{"formula": "rhodium", "sg": "Fm-3m, No. 225", "case": "(111) cleavage with H occupying interstitial sites on the fracture plane, H coverage of the plane 31.98 atoms nm⁻² or 2 per primitive 1×1 cell, no net cell charge, cleavage through a 2.19 Å interlayer gap", "xc": "r²SCAN", "remark": "the guests' form in the crystal is probably only metastable", "unrelaxed E_sep (opening δ = 0.25 Å) [J m⁻²]": 0.280, "unrelaxed E_sep (opening δ = 0.45 Å) [J m⁻²]": 0.697, "unrelaxed E_sep (opening δ = 0.65 Å) [J m⁻²]": 1.121, "unrelaxed E_sep (opening δ = 0.9 Å) [J m⁻²]": 1.569, "unrelaxed E_sep (opening δ = 1.4 Å) [J m⁻²]": 2.138, "unrelaxed E_sep (opening δ = 2.2 Å) [J m⁻²]": 2.512}
{"formula": "tantalum nitride", "sg": "P-6m2, No. 187", "case": "brittle cleavage along a (10-10) sheet of Pt solutes occupying Ta lattice sites, WC prototype, Pt coverage 2.95 nm⁻², i.e. 1 Pt per 4 primitive in-plane cells, charge-neutral supercell, cut through an interplanar gap of 1.70 Å, one face N-terminated and the other Ta-terminated", "xc": "r²SCAN", "remark": "r2SCAN probably overstates the clean faces' magnetism", "unrelaxed E_sep (opening δ = 0.25 Å) [J m⁻²]": 0.515, "unrelaxed E_sep (opening δ = 0.45 Å) [J m⁻²]": 1.302, "unrelaxed E_sep (opening δ = 0.65 Å) [J m⁻²]": 2.130, "unrelaxed E_sep (opening δ = 0.9 Å) [J m⁻²]": 3.024, "unrelaxed E_sep (opening δ = 1.4 Å) [J m⁻²]": 4.014, "unrelaxed E_sep (opening δ = 2.2 Å) [J m⁻²]": 4.401}
{"formula": "ruthenium", "sg": "P63/mmc, No. 194", "case": "brittle cleavage along a (0001) sheet of Al solutes occupying Ru lattice sites, Al coverage of the plane 15.79 atoms nm⁻² or 1 per primitive 1×1 cell, no net cell charge, cleavage through a 2.13 Å interlayer gap", "xc": "r²SCAN", "unrelaxed E_sep (opening δ = 2.2 Å) [J m⁻²]": 4.825, "decohesion energy for complete rigid separation [J m⁻²]": 5.157}
{"formula": "cobalt disilicide", "sg": "Fm-3m, No. 225", "case": "brittle cleavage along a (111) sheet of S solutes occupying Si lattice sites, CaF2-type structure, S areal density 2.05 nm⁻² or 1 per 4 in-plane primitive cells, neutral supercell, cut between layers spaced 1.53 Å, Si outermost on both faces", "xc": "r²SCAN", "unrelaxed E_sep (opening δ = 0.25 Å) [J m⁻²]": 0.376, "unrelaxed E_sep (opening δ = 0.4 Å) [J m⁻²]": 0.760, "unrelaxed E_sep (opening δ = 0.45 Å) [J m⁻²]": 0.893, "unrelaxed E_sep (opening δ = 0.65 Å) [J m⁻²]": 1.400, "unrelaxed E_sep (opening δ = 0.9 Å) [J m⁻²]": 1.929, "unrelaxed E_sep (opening δ = 1.4 Å) [J m⁻²]": 2.503}
{"formula": "TiN", "sg": "Fm-3m", "case": "cleavage through a sheet of Cr on Ti sites in the (100) plane, 2.79 Cr per nm² or 1 per 4 primitive cells of the plane, neutral cell, cut between atomic planes 2.12 Å apart, with Ti and N outermost on both sides", "xc": "r²SCAN", "unrelaxed E_sep (opening δ = 0.25 Å) [J m⁻²]": 0.475, "unrelaxed E_sep (opening δ = 0.37 Å) [J m⁻²]": 0.847, "unrelaxed E_sep (opening δ = 0.45 Å) [J m⁻²]": 1.102, "unrelaxed E_sep (opening δ = 0.65 Å) [J m⁻²]": 1.686, "unrelaxed E_sep (opening δ = 0.9 Å) [J m⁻²]": 2.243, "unrelaxed E_sep (opening δ = 1.4 Å) [J m⁻²]": 2.859}